Simulation summary

Calculations on a 2D form of 1T-TiSe2 (4 ML) with PBE+D3(BJ) yield an average nearest-neighbor distance ⟨dNN⟩ of 2.543 angstrom, a distance between the outermost atomic planes of 20.87 angstrom and an average interlayer distance d of 5.911 angstrom.

Calculations on HfZrTiN3 (P3m1) (under +3% of biaxial strain in the (0001) plane) with PBE yield a DOS near EF (about ±0.4 eV) of 0.367 states/eV per atom.

With RPBE, we obtain for a neutral Ti vacancy (next to 6 S) in a sheet of Ti3S5Se (27-atom cell, from the pure elements) (remark: doubtful: it includes the strain energy of another functional's geometry) a formation enthalpy of 5.54 eV.

Calculations on the (11-20) surface plane of rhombohedral Al2CTe (R3m) (thickness t = 5.4 Å) with HSEsol yield a computed band gap of 0.77 eV.